| Crystal | Space group | System | Theory | Remark | Total magnetic moment per atom [μ_B/atom] |
|---|---|---|---|---|---|
| Ag1 Se2 Tm1 | #113 | - | HSE06 | - | 0.5 |
| F6 O2 Rh1 | #2 | 2 GPa | LDA | - | 0.1 |
| Gd3 Hf1 O1 | #115 | - | LDA (VWN) | - | 0.0 |
| Br5 Cs2 Mo1 | #123 | - | LDA | not the ground state | 0.4 |
| Sr2CuSi | R3m | on the lattice of Sr2CuGa | PBEsol | doubtful: two programs disagree under PBEsol | 0.1 |
| SrCu3O4 | Cmmm | -1.5% uniaxial strain along [010], other dimensions held | HSE06 | doubtful | 0.1 |
| Cu1 In1 Pd4 | #156 | at the lattice parameters of Ag<sub>4</sub>CuIn | MS1 | - | 0.1 |
| C1 Er3 In1 | #221 | at the lattice parameters of Er<sub>3</sub>InO | LDA (VWN) | - | 1.7 |
| Co1 Ga1 La2 O6 | #148 | at the lattice parameters of La<sub>2</sub>InGaO<sub>6</sub> | r2SCAN-L | doubtful: the cell isn't fully relaxed | 0.2 |
| Cl2 Cr1 O2 Sr2 | #139 | - | optB86b-vdW | not the ground state | 0.6 |
| Ce1 Pd2 Sb2 Zr1 | #164 | - | LDA | not the ground state | 0.1 |
| Co4N | Pm-3m | -2% uniaxial strain along [111] | r²SCAN | - | 1.3 |
| FeIr7 | Fm-3m | - | AM05 | not the ground state | 0.4 |
| CoAuCu | P3m1 | - | PBEsol+SOC | - | 0.6 |
| Al1 Co2 Ni1 Pt2 | #99 | - | OFR2 | - | 0.5 |
| Ge1 Mg4 Mn4 Si3 | #107 | [110] axis strained uniaxially by +1% | rev-vdW-DF2 | not the ground state; doubtful: the result may owe much to the strain of another method's geometry | 0.7 |